Compound; Symmetry; System; Functional; Result
Hf₂Zr₄Si₃; Amm2; -; LDA; "average DOS within approximately ±0.4 eV of the Fermi level 0.735 states/eV per atom; mixing energy relative to Hf₂Si and Zr₂Si in the P6̄2m structure -24.39 meV/atom"
RhSi2; Cmce; neutral Si interstitial, 48-atom cell; LDA; average DOS within approximately ±0.4 eV of the Fermi level 0.279 states/eV per atom
CaY3Si8; P-4m2; -; r²SCAN+SOC; average DOS within approximately ±0.4 eV of the Fermi level 0.327 states/eV per atom
Ru₇Rh₂Pt; P6̄m2; -; HSE06; average DOS within approximately ±0.4 eV of the Fermi level 0.756 states/eV per atom
IrNi₂CuAl₄; Pmm2; Au_Ni (site 2 of 4), x_Au = 25%; optB88-vdW; average DOS within approximately ±0.4 eV of the Fermi level 0.294 states/eV per atom
Ba₂Cu₄GeSb₃; P4̄m2; neutral Sb_Cu (site 1 of 3), 30 atoms/cell; HSE06; average DOS within approximately ±0.4 eV of the Fermi level 0.283 states/eV per atom
V₂Co₃NiSi₆; R3m; neutral vanadium antisite on the silicon site (site 6 of 6), 36 atoms/cell; PBEsol; average DOS within approximately ±0.4 eV of the Fermi level 0.550 states/eV per atom
AlB2-type NbB2; P6/mmm; Br substituting for B, 12.5% Br; PBEsol; average DOS within approximately ±0.4 eV of the Fermi level 0.410 states/eV per atom
hafnium indium carbide MAX phase; -; -; PBEsol; average DOS within approximately ±0.4 eV of the Fermi level 0.279 states/eV per atom
MnPdTe; R3m; -; r²SCAN; "average DOS within approximately ±0.4 eV of the Fermi level 0.084 states/eV per atom; largest single-site spin moment (m_max) 4.290 μ_B"
CaPd₂Zn₂; P4/mbm; Pt_Pd, 1 of 12 replaced; HSE12s; average DOS within approximately ±0.4 eV of the Fermi level 0.289 states/eV per atom
Sc₂Ru₃Sn; P3̄m1; Ag_Ru (next to 6 Sc and 2 Sn), 1 of 18 replaced; r²SCAN; average DOS within approximately ±0.4 eV of the Fermi level 0.608 states/eV per atom
Ru3Cu8; C2/m; -; r²SCAN+SOC; average DOS within approximately ±0.4 eV of the Fermi level 0.937 states/eV per atom
B20 PtAl; -; Ru_Al, 1 of 16 replaced; r²SCAN; average DOS within approximately ±0.4 eV of the Fermi level 0.348 states/eV per atom
Ti2Cl3I3; Amm2; neutral Cl-on-I antisite (site 1 of 2), 32-atom cell; LDA; "average DOS within approximately ±0.4 eV of the Fermi level 0.971 states/eV per atom; net spin magnetisation per cell 0.000 μ_B; largest single-site spin moment (m_max) 0.000 μ_B"
FeAl6Si2; P-62m; -; PBEsol; average DOS within approximately ±0.4 eV of the Fermi level 0.367 states/eV per atom
LaRhGa₃; I4mm; neutral La_Ga (5-fold site), 25 atoms/cell; r²SCAN+D3(BJ)-ATM; average DOS within approximately ±0.4 eV of the Fermi level 0.517 states/eV per atom
LaRuIrAsP; C2221; -; r²SCAN+SOC; average DOS within approximately ±0.4 eV of the Fermi level 0.465 states/eV per atom
YScRhNi; F4̄3m; neutral Sc_Rh, 32 atoms/cell; r²SCAN+SOC; average DOS within approximately ±0.4 eV of the Fermi level 0.657 states/eV per atom
Hf₂Pd₉Sn; P4/mmm; neutral V_Hf, 24 atoms/cell; HSE06; average DOS within approximately ±0.4 eV of the Fermi level 0.347 states/eV per atom
Cu₃AsS₃Se; Cm; Cd_Cu (site 1 of 2), 1 of 12 replaced; MS-PBEl; average DOS within approximately ±0.4 eV of the Fermi level 0.250 states/eV per atom
RhPtCuAl; F4̄3m; -; r²SCAN+D3(BJ)+SOC; average DOS within approximately ±0.4 eV of the Fermi level 0.395 states/eV per atom
Hf₄AlP; P4/mcc; Ti_Hf, 1 of 16 replaced; TM; average DOS within approximately ±0.4 eV of the Fermi level 0.626 states/eV per atom
Ti₆VMoC₆N₂; Pm; -; PBEsol; "average DOS within approximately ±0.4 eV of the Fermi level 0.350 states/eV per atom; highest Γ-point phonon frequency of the simulation cell 745.9 cm-1; mixing energy relative to Ti₃MoC₃N and Ti₃VC₃N in the R3m structure -0.784 meV/atom"